{"formula": "AuNi6Pt", "sg": "P4/mmm", "case": "biaxially strained by -2.25% in the (001) plane, cell otherwise fixed", "xc": "r²SCAN", "near-Fermi-level density of states (DOS, window half-width ≈ 0.2 eV) [states/eV per atom]": 1.244, "spin polarisation near the Fermi level [%]": -76.06, "maximum local spin moment [μ_B]": 0.772}
{"formula": "GaB3NPAs2", "sg": "Cm", "xc": "r²SCAN", "formation energy from the elements [eV/atom]": -0.08}